First-principles data

DFT-r2SCAN gives an O atom (neighbours Ga at 1.88 Å (which has 4 O), In at 2.18 Å (5 O), In at 2.25 Å (4 O), In at 2.34 Å (5 O); 2.6 Å from the defect) at an O vacancy (charge 0; the missing O was bonded to 3 In; nearest metals In at 1.9 Å, In at 2.0 Å, In at 2.6 Å, Ga at 2.7 Å and Ga at 3.2 Å) in amorphous In-Ga-Zn oxide (In:Ga:Zn = 2:1:3) (remark: such values missed their lab check; a learned potential made the glass) a ¹⁷O C_Q of 3.12 MHz and an EFG tensor asymmetry of 0.55. DFT-r2SCAN gives the Ge-Li pair (Ge_Ga–Li_Ga) in wurtzite GaN (P6₃mc) (minimum-energy configuration at every charge state) (remark: not checked against measurements) a defect relaxation volume in charge state -1 at E_F = E_VBM of -0.6 Å³, a V_rel (q = -1, E_F = CBM) of -6.3 Å³, a biaxial strain coefficient of the formation energy ((001) plane, tensile strain positive) in charge state -1, Fermi energy at the valence-band maximum of 33 meV/%, a dE_f/dε for uniaxial stress ∥ [100] (ε > 0 in tension, q = -1, E_F = E_VBM, min. over orientations) of 10 meV/% and a max. dE_f/dε over orientations (uniaxial stress ∥ [100], tensile ε > 0, q = -1, E_F = E_VBM) of 12 meV/%. ωB97M-V//ωB97X-D3(BJ) gives gaseous Ru(CO)2(tBu-dad) (name: dicarbonyl(1,4-di-tert-butyl-1,4-diazabutadiene)ruthenium) a Ru 4d contribution to the orbital occupied by the extra electron at the optimized anion geometry of 78 %, a Ru 5s contribution to the orbital occupied by the extra electron at the optimized anion geometry of 18 % and a r_rms (added-electron orbital, anion at its optimized geometry) of 1.4 angstrom. B3LYP-D4/C-PCM with no outer waters predicts that the aqueous [Mn(C₆H₄O₂)₂(H₂O)]²⁻ ion (distorted trigonal bipyramidal, sextet, ligand bound by 4 phenolic O; ligand, in any protonation state: catecholate) has an oxygen–hydrogen bond length for the most positive hydrogen of 0.970 angstrom, a ZPE correction of 511.6 kJ mol⁻¹ and a coordination number of Mn of 5. r2SCAN+rVV10//rev-vdW-DF2 gives the reaction Ru(CH2CHCHCH2)(PhEt)* → Ru(CH2CHCHCH2)* + PhEt* on Ru(10-15) precovered with 1.2 PhEt per nm² (1.69 nm² cell, PhEt: ethylbenzene) (remark: the same calculation in rev-vdW-DF2 missed its lab check on clean surfaces' barriers; an adsorbate's ring lies on the surface, and has nearly left its metal; the barrier may be too high, as the path starts above the reactants' lowest state; the saddle has no imaginary mode on a rigid slab) an activation barrier relative to the adsorbed reactant of 1.08 eV. r2SCAN+rVV10 predicts that the TiN/ZnO/TiN stack in short circuit ((0001)-oriented wurtzite film, N-terminated (111) electrodes) (8 cation planes thick, rock-salt TiN strained to fit the film, single domain, planes counted from the interface that the polarization points away from) (remark: not checked against measurements; an electrode reconstructed; an interface reacted) has a DOS at the Fermi level in cation layer 7 of 0.0014 per eV per cation and a DOS at the Fermi level in cation layer 8 of 0.0097 per eV per cation. rev-vdW-DF2 predicts that an ordered monolayer of the phosphonic acid C8H19O3P (R-PO(OH)2 → RPO3H* + H*, R = octyl, H* on a surface anion) on β-Ga₂O₃, clean (010) surface (coverage 2.91 molecules nm⁻², 2 per surface cell) (remark: this kind of calculation missed its lab check; such tilts were far too large; protons moved, so the layer isn't quite the equation's product; includes a rearrangement of the surface) has an avg. tail tilt vs. surface normal of 57.5 degrees. DFT-r2SCAN predicts that the oxygen vacancy complexed with fluorine in the vicinity of the interface of amorphous Al₂O₃ with bixbyite-type In₂O₃(001) (a-Al₂O₃ side of interface 2, d = 0.0 Å) (remark: one site in one model; shallow levels aren't counted) has an equilibrium charge state at any Fermi energy within the band gap of bixbyite-phase In₂O₃ of 1 e. DFT-r2SCAN predicts that wurtzite GaN with Sr on 8.33% of the cation sites and Hf on 8.33% of the cation sites (stress-free, one quasi-random Ga40Sr4Hf4N48 cell) (remark: not checked against measurements) has a cell parameter a of 3.285 angstrom and a c-axis lattice parameter of 5.270 angstrom. r2SCAN+rVV10 predicts that a 3-atom Bi cluster on bare CoSi₂(111), ending in a Si-Co-Si trilayer (best structure from the search, no reaction with the substrate) (remark: this method missed its lab check; a larger cell may hold a lower, longer shape) has an average adatom–adatom binding energy per atom of the cluster, isolated-adatom reference (positive = attractive) of -0.24 eV, a reaction energy for cluster(N) → cluster(N−1) + isolated adatom, all adsorbed of -0.03 eV and a binding energy per atom relative to free atoms (positive = bound) of 3.56 eV. ωB97M-V//r2SCAN+rVV10 predicts that the reaction O-AlMe(OiPr)* + OH → O-Al(OH)(OiPr)* + Me (ligand's substitution by a radical; following O-H* + AlMe2(OiPr) → O-AlMe(OiPr)* + CH4; the grafted Al is bonded to one O and one OH of the surface) on hydroxylated α-cristobalite SiO₂(101) with 4.9 single silanols per nm² (1.63 nm² surface cell) (remark: not checked against measurements; an electron probably moves on adsorption; the surface has already gained unpaired spins) has a pre-reaction adsorption energy, negative when bound of -1.59 eV. DFT-r2SCAN predicts that substitutional Hg on the Sn site in rutile SnO₂ (minimum-energy configuration at every charge state) (remark: the supercell may bias an open shell's anisotropy; not checked against measurements) has a P_min (q = +1, E_F at VBM), lowest principal value of the elastic dipole tensor P_ij (P > 0 for expansion) of -2.7 eV, an elastic dipole P_mid (intermediate eigenvalue, positive for outward expansion of the crystal), charge +1, E_F = VBM of 2.3 eV and a highest elastic dipole principal value for the defect with charge +1, Fermi level at the top of the valence band (expansion positive) of 9.5 eV. harmonic transition-state theory on rev-vdW-DF2 predicts that the surface reaction Ir(C₂H₅)(CO)₃_ads → Ir(CO)₃_ads + C₂H₅_ads over Ir(111) (remark: this method missed its lab check on barriers) has a log10(k_rev/s⁻¹) at 300 °C, per site at unit coverages of 2.1. RPBE on rescaled r2SCAN geometries predicts that the Mn-C pair (Mn on Co's site and interstitial C) in Co (Fm-3m) (108-site supercell, 3.96 Å apart, sharing 1 host neighbour, C beside 6 Co, antiparallel moments) (remark: not checked against measurements) has an E_bind (> 0 attractive, < 0 repulsive) of -0.021 eV. PBEsol on HSE06 geometries predicts that Sc on Al's site next to a vacancy of N in wurtzite AlN (P63mc) (charge -2, spin 1/2, about C1 symmetry, nucleus: Al with 3 N at 1.93 to 1.96 Å, 2.77 Å from the atom with the most spin) (remark: the isotropic part lacks core polarization) has a ²⁷Al isotropic hyperfine coupling constant of -10.4 MHz and an axial part b of the aluminum-27 hyperfine interaction (A∥ = A_iso + 2b) of 4.61 MHz. r2SCAN+rVV10 predicts that the band of the Hf-O stretch of OH bonded to two Hf (the lower in wavenumber of 2 such; one mode per cell) at the reacting site after the step O-H* + HfBr4 → O-HfBr3* + HBr on hydroxylated monoclinic HfO₂(1̄11) slab carrying 2.3 bridging and 2.3 terminal OH groups per square nanometer (cell area 1.3 nm²) (remark: the product may have lower forms) has a mean length of the bonds involved in the stretch of 2.142 angstrom and a longitudinal Cartesian force constant between the bonded atoms of 6.5 eV/Å². HSE06 on r2SCAN geometries predicts that an H atom (neighbours Ga at 1.55 Å (which has 3 O); nearest O at 2.48 and 2.49 Å) at an O vacancy with one H 3.9 Å away (charge 0; as H on metal; the missing O was bonded to 2 Ga and 1 Zn; the metals nearest to the vacant site are Zn at 1.4 Å, Ga at 1.9 Å, Ga at 2.3 Å, Zn at 3.1 Å and Zn at 3.7 Å) in amorphous 1:3:2 indium-gallium-zinc oxide (remark: not checked against measurements; a learned potential made the glass; this form is never the stable one in HSE06) has an A_iso(¹H) of 1.4 MHz, a principal hyperfine parameter A_ii of ¹H (smallest in magnitude) of 0.5 MHz, a principal ¹H hyperfine coupling constant of intermediate magnitude of 0.6 MHz and a principal ¹H hyperfine coupling constant of greatest magnitude of 3.1 MHz. r2SCAN+rVV10 gives the etch step Cl2(g) → Cl (on a further Si) + Cl (on a further Si and its neighbour Si), with the surface's Si-Si parted (the first reaction of Cl2 near the C-Si dimer bond of (*Si)2(*SiCl)CCl; C in place of the reacting Si atom) on (100) silicon with a 2×1 dimer reconstruction and every dimer atom singly Cl-terminated (1.18 nm² surface cell) (remark: so low a frequency is only rough) a lower limit of the transition-state imaginary vibrational frequency of 134 1/cm. DD-r2SCAN gives the Zn-vacancy pair (Zn_Ga–V_Ga) in zinc-blende GaAs (F4̄3m) (net magnetization 2 μB (q = 0), 1 μB (q = -1)) (remark: the same atoms are lower as another defect; it has rearranged away from the named sites; from an extrapolated curve; such values missed their lab check) an energy released on relaxing charge state 0 from the equilibrium geometry of charge state -1 to its own of 0.43 eV. DFT-r2SCAN predicts that an O atom (bonded to 1 In and 2 Ga; 3.92 Å from the defect) at an O vacancy with one H 2.9 Å away (charge -1; as H on metal; the missing O was bonded to 2 In and 2 Ga; the metals nearest to the vacant site are Zn at 0.9 Å, In at 2.2 Å, In at 2.4 Å, Ga at 2.6 Å and Zn at 3.4 Å) in amorphous 2:3:1 indium-gallium-zinc oxide (remark: not checked against measurements; a learned potential made the glass; metals trap two of the electrons, and in HSE06 such forms are almost never as stable as charge +1; without the cell's charged background, about 0.2 eV higher per unit of positive charge; with the core hole its sign may differ) has an O 1s BE shift (initial state only) vs. mean O BE of the defect-free film of 0.37 eV and an O 1s binding energy shift without final-state effects, relative to the same atom in the absence of the defect of 0.38 eV. rev-vdW-DF2//r2SCAN+rVV10 predicts that the reaction InMe3 → InMe2* + Me* (dissociative adsorption) on bare wurtzite ZnO(10-10) (1.34 nm² cell) (remark: r2SCAN+rVV10 missed its lab check on barriers; a lower path may exist) has an activation barrier relative to the adsorbed state of 0.65 eV, an apparent activation energy (TS relative to the separated reactants) of -0.99 eV and a reverse barrier of 0.74 eV. ωB97M-V/C-PCM//B3LYP-D4 gives the aqueous cleavage of the Si-Ge bond of SiH2-Ge on an edge of a ten-atom cage cut from silicon and capped with H, as on a (100) face, with Si elsewhere (a cluster model of SiGe) by HF (microsolvated by 3 extra waters, 1 mol/L etchant, associative route) (remark: this method missed its lab check; the change with temperature is unreliable; rough, as its top isn't a saddle; ωB97M-V's barriers for Ge and SiGe are far above those from measured etch rates) a common logarithm of the transition-state theory (TST) rate per bond per second in 1 molar etchant at 80 °C of -5.2. DFT-r2SCAN predicts that an O atom (neighbours Zn at 1.88 Å (which has 3 O), Zn at 1.97 Å (4 O), In at 2.00 Å (4 O); 2.32 Å from the defect) at an O vacancy holding one H (charge 0; as H on metal; the missing O was bonded to 2 In and 1 Zn; nearest metals Zn at 1.9 Å, In at 1.9 Å, In at 2.9 Å, In at 2.9 Å and Ga at 3.2 Å) in amorphous 4:2:3 indium-gallium-zinc oxide (remark: a learned potential made the glass; this form is never the stable one in HSE06) has a s contribution to the local spin moment in the PAW sphere of 0.002 electrons and a p contribution to the atom's net spin in its projector augmented-wave (PAW) sphere of 0.052 electrons. r2SCAN+rVV10 predicts that the etch step (*Ge)3GeI + I2(g) → (*Ge)2GeI2 + *GeI (I2 breaking the Ge-Ge back bond) on Ge(111) with one H on each top Ge atom (1.25 nm² surface cell) (remark: a ligand bridges two atoms, which the equation doesn't show; other bonds change too) has a ΔE_ZPE for the reaction, from isolated reactants to product of 0.00 eV. r2SCAN+rVV10 gives a shorted capacitor of wurtzite Al0.67Sc0.33N (0001) on Pt(111) and under Hf-ended HfN(111) (8 cation planes thick, ordered alloy with zigzag chains of the rarer cation, fcc Pt and rock-salt HfN strained to fit the film, abrupt single-domain model, polarized away from the top interface, planes counted from the interface that the polarization points away from) (remark: not checked against measurements) an avg. cation Bader charge, cation plane no. 7 of 2.23 e and an avg. cation Bader charge, cation plane no. 8 of 2.18 e. harmonic transition-state theory on RPBE//rev-vdW-DF2 gives the reaction Al(CH3)2Cl* → Al(CH3)2* + Cl* on Al/Ni-terminated NiAl(110) precovered with 22.4 Ni per nm² (0.94 nm² cell) (remark: the surface itself rearranges; the program warned about an electronic state; the layer rearranges into a higher form than its reference, and a lower one may exist) a 200 °C forward rate constant, log10(k/s⁻¹) of 4.5, a 300 °C forward rate constant, log10(k/s⁻¹) of 6.1 and a 400 °C forward rate constant, log10(k/s⁻¹) of 7.1. HSE06 on r2SCAN geometries gives a Ga atom (bonded to 5 O; 3.92 Å from the defect) at an O vacancy holding one H (charge -1; as H on metal; the missing O was bonded to 1 In and 2 Ga; nearest metals Ga at 1.4 Å, Ga at 1.6 Å, In at 2.4 Å, Ga at 2.8 Å and Ga at 3.4 Å) in amorphous In-Ga-O with In:Ga = 1:5 (remark: such values missed their lab check; a learned potential made the glass; metals trap two of the electrons, and in HSE06 such forms are almost never as stable as charge +1; the sign means little, as η is near 1) a quadrupole interaction constant C_Q of the ⁷¹Ga nucleus of -10.9 MHz. PBEsol on HSE06 geometries gives substitutional Mn on the La site in hexagonal La₂O₃ (P3̄m1) (charge -1, spin 5/2, about C3v symmetry, nucleus: O with 5 La at 2.43 to 2.81 Å, 3.4 Å from the atom with the most spin, mean of 3 alike) an isotropic part of the ¹⁷O hyperfine tensor of -1.02 MHz, an electron–nuclear dipolar coupling constant T for ¹⁷O (A∥ = A_iso + 2T) of -0.55 MHz, a ¹⁷O NQCC of 1.07 MHz and an atomic spin population (Voronoi partitioning) of 0.015 electrons. DFT-HSE06 predicts that a S antisite on the Zn site in zinc-blende ZnS (F4̄3m) (minimum-energy configuration at every charge state) (remark: not checked against measurements) has a defect level E(+1/0) − E_v, hydrostatic strain with ΔV/V₀ = -1.5% of 0.696 eV, a defect level E(+1/0) − E_v, hydrostatic strain with ΔV/V₀ = +1.5% of 0.780 eV, a (+1/0) transition level above the valence band maximum under -2% biaxial (001) in-plane strain, for the lowest-energy orientation of 0.619 eV, a (+1/0) transition level above the valence band maximum under +2% biaxial (001) in-plane strain, for the lowest-energy orientation of 0.675 eV, an ε(+1/0) − E_VBM for the lowest-energy orientation under [110] uniaxial stress at -1% strain of 0.677 eV and an ε(+1/0) − E_VBM for the lowest-energy orientation under [110] uniaxial stress at +1% strain of 0.726 eV. LAK on r2SCAN geometries predicts that an H atom (of a hydroxyl; nearest O at 0.989 and 1.67 Å; its O has In at 2.13 Å (which has 6 O), In at 2.29 Å (6 O), In at 2.31 Å (5 O)) at interstitial H (charge +1; as a hydroxyl; nearest metals In at 2.3 Å, In at 2.6 Å, In at 2.7 Å, In at 2.7 Å and Ga at 3.0 Å) in amorphous In-Ga-O with In:Ga = 2:1 (remark: such values missed their lab check, which had only other elements; a learned potential made the glass) has a ²H quadrupolar coupling constant (C_Q) of 0.214 MHz and an EFG tensor asymmetry of 0.06. rev-vdW-DF2 predicts that CF3CHCHC(CF3)O adsorbed on Al/Cu-terminated θ-CuAl2(101) (remark: this method missed its lab check; the surface itself rearranges) has an adsorption energy E_ads (negative = bound) of -2.24 eV and a ΔE_form (ref. H₂O(g), CH₄(g), HF(g), H₂(g)) of 7.36 eV. r2SCAN ΔSCF on r2SCAN+rVV10 geometries gives a Cl atom (in Cl3Mo; bonded to Mo, and to 2 Cu of the surface) of the adsorbed product of the step MoCl4* → MoCl3* + Cl* (earlier: MoCl5 dissociates at its bond to Cl) on Cu(111) (clean surface) (areal coverage of 1.14 per square nanometer) (remark: its lab check passed, but had no case like this; the product may have lower forms) a Cl 2p3/2 core-level binding energy (CLBE, Fermi-level reference, aligned to one measured peak) of 198.50 eV.